GGA-PBEsol predicts that monoclinic Na2Lu2SO3 (C2) (remark: doubtful: the cell's symmetry or starting geometry may have kept it from a lower structure) has an excess enthalpy over a mechanical mixture of I41/amd NaLuO2 and I41/amd NaLuS2 of 160.2 meV per atom.